formation of [TeO2F4]²⁻(aq) and H⁺(aq) from [TeOF4(OH)]⁻(aq)
functional: ωB97M-V/SMD//B3LYP-D4 with 12 explicit outer waters
remark: this method missed its lab check; the method's mean absolute error on like measurements is 1.6 log units
pK_a at 25 °C: 4.8
standard reaction Gibbs energy at 25 °C: 27.1 kJ mol⁻¹